According to DFT-r2SCAN, AgAuV2S4 (space group P-3m1) has an E_f of -0.82 eV/atom.
At the DFT-r2SCAN level, Nb2Ru3Zn (space group Cmmm) shows an E_f of -0.35 eV/atom.
At the DFT-r2SCAN level, La2AuGa12 (space group P4/nbm) shows an E_f of -0.43 eV/atom.
According to DFT-r2SCAN, WRu3 (space group I4/mmm) has an E_f of 0.03 eV/atom.
According to r²SCAN+rVV10, ordered Hg0.5Zn0.5Se (space group Pmn2_1) has an E_f of -0.51 eV/atom.
According to r²SCAN+rVV10, Ca3Bi2Sb (space group P6_3/mcm) has an E_f of -0.98 eV/atom.
At the DFT-r2SCAN level, HfTa3Mo4 (space group P4/mmm) shows an E_f of -0.12 eV/atom.
At the DFT-r2SCAN level, Y3Ag4 (space group I4/mmm) shows an E_f of -0.26 eV/atom.